Calculated properties

Ni2Al3 (P-3m1), free-standing 1.8 nm thick (10-10) film, 16 atomic layers, both faces Al-terminated
functional: DFT-r2SCAN
relaxed d_1,2 (top layer = 1): 1.074 angstrom
relaxed d_2,3 (top layer = 1): 1.179 angstrom
relaxed d_3,4 (top layer = 1): 1.124 angstrom

SiH₂Cl₂* → SiH₂Cl* + Cl* over Ni/Si-terminated NiSi(111) carrying 1.9 dmap/nm², 1.54 nm² cell, dmap: 1-dimethylamino-2-propoxide
functional: optB88-vdW//rev-vdW-DF2
remark: not checked against measurements; an adsorbed state may be short-lived; only a state on top of the layer, and a chemisorbed one may have been missed; the layer has a lower arrangement that the search missed
surface reaction energy ΔE, each adsorbate in its own cell: -1.37 eV